Calculated properties

At the r2SCAN meta-GGA level, V$_2$WCr (P4/mmm) shows a small-sphere absorption in water over the 400–700 nm range of 8.9 μm²/μm³ and a small-sphere absorption in water over the 700–1350 nm range of 4.5 μm²/μm³.
At the r2SCAN meta-GGA level, AcScGeO$_5$ (C2/c) shows an effective mass of holes in the c direction of 0.79 mₑ, a m$_h$* (∥ b) of 16 mₑ and a hole effective mass perpendicular to the bc plane of 24 mₑ.
According to r2SCAN+rVV10, Mn2CrTe6 (P-31m) has an occupation n_3d per Mn atom of 5.5, a centre of gravity of the occupied Mn 3d states with respect to the Fermi energy of -3.47 eV, an occupation n_3d per Cr atom of 4.9, a centre of gravity of the occupied Cr 3d states with respect to the Fermi energy of -2.13 eV, an occupation n_5s per Te atom of 1.9 and a centre of gravity of the occupied Te 5s states with respect to the Fermi energy of -11.26 eV.
At the r2SCAN+U level, Ag$_2$NiF$_8$ (P2$_1$/c) shows a conduction-band effective mass of 1.60 mₑ.
According to r2SCAN+U+rVV10, KCd$_2$MnBr$_8$ (P-1) has a volume magnetization μ$_{0M}$ of 0.13 T.
According to r2SCAN+U, Lu2Co(SO4)2(TeO3)2 (P-1) has an elastic tensor component C$_{24}$ of -9.1 GPa, an elastic tensor component C$_{25}$ of 1.7 GPa, an elastic tensor component C$_{26}$ of 21.0 GPa, an elastic tensor component C$_{34}$ of -15.8 GPa, an elastic tensor component C$_{35}$ of -4.6 GPa and an elastic tensor component C$_{36}$ of 0.6 GPa.
According to r2SCAN meta-GGA, Sr$_3$Rh$_2$O$_9$ (R-3c) has an electron effective mass m$_n$* (density of states) of 17 mₑ, an effective density of states in the conduction band at 300 K of 1.7e+21 cm^-3, an energy offset of the next same-spin conduction band of 0.00 eV, an effective hole mass of 4.9 mₑ, a hole DOS effective mass of 13 mₑ and an effective density of states for holes at T = 300 K of 1.2e+21 cm^-3.
According to r2SCAN shifted to the HSE06 gap, Sm3Tb5N8 (R-3m) (remark: 4f levels left out) has a calculated E$_{onset}$ − E$_g$ of 0.19 eV, an optical absorption edge at 10 μm⁻¹ (direct transitions only) of 1.06 eV, an absorption coefficient at 589 nm from direct transitions of 23 per μm and an ideal PCE at 0.5 μm absorber thickness (direct transitions only) of 21.4 %.
At the r2SCAN meta-GGA level, Ca$_4$RhIr (C2/c) shows a Fermi-level DOS including spin-orbit effects of 0.40 per eV per atom and an E$_{coh}$ (SOC) of 3.65 eV per atom.
At the r2SCAN meta-GGA level, BaCu$_3$Ga$_2$ (Cmcm) shows an average Bader volume per Ba atom of 26.3 Å^3, an average Bader volume per Cu atom of 16.9 Å^3 and an average Bader volume per Ga atom of 16.7 Å^3.
According to r2SCAN meta-GGA, La$_4$ScZn$_5$ (P4/mmm) has an unscreened intraband plasma energy of 3.32 eV, a minimum unscreened ħω_p over polarizations of 1.88 eV, an energy of the lowest plasmon mode of 11.95 eV, a localized surface plasmon resonance quality factor −ε$_1$/ε$_2$ at 633 nm of 0.27, a solar absorptivity of the opaque material of 37 % and a visible light transmission (VLT) through a 10 nm film of 23 %.
At the HSE06 hybrid DFT level, K$_2$Sc$_2$NpS$_6$ (C2/m) shows a calculated minimum direct band gap of 2.99 eV.
According to r2SCAN+rVV10, BaLa$_5$S$_6$ (C2/m) has an incompressibility of 80 GPa.
According to r2SCAN meta-GGA, Hf3ZrMn2 (P4/mmm) has an average Bader volume per Hf atom of 20.0 Å^3, an average Bader volume per Zr atom of 20.2 Å^3 and an average Bader volume per Mn atom of 18.9 Å^3.
According to r2SCAN meta-GGA, Pd$_3$Cu$_3$Au$_2$ (Pmmm) has an unscreened intraband plasma energy of 6.20 eV, a minimum unscreened ħω_p over polarizations of 6.08 eV, a localized surface plasmon resonance quality factor −ε$_1$/ε$_2$ at 633 nm of 0.54, a solar absorptivity of the opaque material of 33 %, a visible light transmission (VLT) through a 10 nm film of 29 % and a hyperbolic bandwidth of 0.00 eV.
According to r2SCAN meta-GGA, LaHfF$_7$ (P2$_1$) has an average Bader volume per La atom of 17.9 Å^3, an average Bader volume per Hf atom of 9.8 Å^3 and an average Bader volume per F atom of 16.5 Å^3.